Simulation summary

[TASK] Ti on Si's site near the interface of SiO2 on the polar faces of 4H-SiC, 1.3 Å into the 4H-SiC from interface 2, the C face, (000-1), of 4H-SiC against SiO2, at a site bonded to 4 C (remark: one site in one model; includes a wider rearrangement of the stack; its depth differs with its charge): Fermi level above the 4H-SiC VBM at which charge states 0 and -2 have equal formation energy = 2.38 eV